Computed values

Crystal, Symmetry, Theory, Colour CIELAB (L*), Colour CIELAB (a*), Colour CIELAB (b*), Colour CIELAB (C*)
Cu6HfSi2, P4/mmm, r²SCAN, 75, 6, -1, 6